YB4 in P4/mbm, electrons; r²SCAN + SOC (remark: The undoped crystal's own electrons and holes change the coefficient by 10 μV/K or more up to 10²¹ per cm³ at 300 K, up to 10²¹ at 600 K and up to 10²¹ at 900 K, and the second set's often at heavier doping and lower temperature too. Those values, of which some even have their sign reversed, hang on the overlap, and on giving electrons and holes the same relaxation time. r2SCAN can close a real gap. HSE06 gives these bands no gap); 300 K Seebeck coefficient when doped to 1e+18 carriers per cubic centimeter 2 uV/K; 300 K Seebeck coefficient when doped to 1e+19 carriers per cubic centimeter 2 uV/K; 300 K Seebeck coefficient when doped to 1e+20 carriers per cubic centimeter 2 uV/K; 300 K Seebeck coefficient when doped to 1e+21 carriers per cubic centimeter -3 uV/K
Ta7BiO19 in P-6c2; r2SCAN meta-GGA; ⟨ħω_LO⟩ 77 meV